DFT results

clean ruthenium (0001) surface, reaction [C4H7O]* + Hf(OtBu)4 → OtBu* + [C4H7O]Hf(OtBu)3* (Hf(OtBu)4 = tetrakis(tert-butoxo)hafnium) at a full inhibitor layer of butanal (bound by butanal → C4H7O* + ½ H2; 3.8 per nm²), less one molecule per cell,, slab cell with a surface area of 1.57 nm² / r2SCAN+rVV10 / q$_{B}$(reacting Ru, TS) from Bader charge analysis 0.14 e / q$_{B}$(reacting Hf, TS) from Bader charge analysis 2.65 e